Computed values

SevenNet-l3i5 (machine-learned potential) gives SrCaAsN (Cmcm) (remark: without LO-TO splitting) a top optical phonon of 392 cm⁻¹.
rVV10 gives ScSiTe3 (#162) (remark: without LO-TO splitting) a top optical phonon of 486 cm⁻¹.